Simulation summary

Crystal	Symmetry	Case	Functional	Remark	Result
MgKAs	P4/nmm	-	PBE0@PBE	-	computed smallest direct gap 2.615 eV
YK2Te2F	Cmmm	-	DFT (PBEsol)	-	volume 30.4 Å³/atom
ZnScSi	P-6m2	on the lattice of ScAuSi	DFT (PBEsol)	-	DOS near EF (about ±0.4 eV) 0.466 states/eV per atom
SnPb2Se3	P-3m1	at 3 GPa	MACE-MPA-0 (machine-learned potential)	without LO-TO splitting	highest Γ-point phonon frequency 168 cm⁻¹